DFT results

formula & symmetry & system & lab value & functional & calculated band gap [eV] \\
\hline
monoclinic ordered Hf0.5Zr0.5O2 & Pc & - & - & PBE & 3.88 \\
CsMn2P2 & I4/mmm & (101) surface, 10.9 Å film & - & LDA & 0.00 \\
orthorhombic ordered Si0.5Ge0.5 (001) surface & Pnma & 6.8 Å film, hydrogen-capped & Si0.5Ge0.5 (alloy, amorphous): optical gap = 1.43 eV (film, hydrogenated a-Si,Ge:H, about 50 at.% Ge, magnetron sputtered, Tauc plot) & HSEsol & 1.53 \\
trigonal Al2NP (11-20) surface & P3m1 & 5.2 Å film & - & LDA & 1.33 \\
monoclinic gadolinium orthogallate (001) surface & C2/m & 17.3 Å film & - & PBEsol & 1.71 \\
RuCoNi & P3m1 & (11-20) surface, 3.9 Å film & - & PBE & 0.00 \\
rhombohedral antimony(III) iodide & - & - & band gap = 2.3 eV & HSE06 & 2.56 \\
rhombohedral ordered Mg0.5Cd0.5Se & R3m & - & - & HSE06 & 2.34 \\
lithium magnesium nitride & - & (101) film, about 12 Å thick & - & PBEsol & 1.28 \\
zinc-blende CdS & F-43m & (110) surface, 12.4 Å film & bulk CdS (zincblende, F-43m): band gap = 2.4 eV (300 K, direct) & HSE06@PBE & 2.35 \\
tetragonal ordered Sc0.5Al0.5N (110) surface & P4/mmm & 4.3 Å film & - & LDA & 1.07 \\
monoclinic Cr3Te4 & C2/m & - & - & r2SCAN & 0.00 \\